DFT results

Formula	Symmetry	Case	Theory	Average DOS within approximately ±0.4 eV of the Fermi level [states/eV per atom]
VWS₂Se₂	P1	Vac_Se[0] center (site 2 of 4), supercell of 24 atoms	HSE12s	0.283